At the DFT (PBEsol) level, random substitution of tungsten by tantalum in W (space group Im-3m, No. 229) (25.0 defects per 100 lattice sites) shows a root-mean-square displacement of the atoms from their lattice sites of 0.03 Å and a largest principal strain against the perfect crystal at equal volume (in any cell, uncertain by up to 2 points) of 0.2 %.

At the DFT (PBEsol) level, randomly placed F atoms on Ir sites in Ir (space group Fm-3m) (12.0 per 100 lattice sites) (remark: the lattice partly rebuilt itself on relaxing) shows a root-mean-square displacement of the atoms from their lattice sites of 0.37 Å and a largest principal strain against the perfect crystal at equal volume (in any cell, uncertain by up to 2 points) of 0.5 %.

According to DFT (PBEsol), random substitution of molybdenum by tantalum in Mo (space group Im-3m, No. 229) (25.0 defects per 100 lattice sites) has a root-mean-square displacement of the atoms from their lattice sites of 0.04 Å and a largest principal strain against the perfect crystal at equal volume (in any cell, uncertain by up to 2 points) of 0.1 %.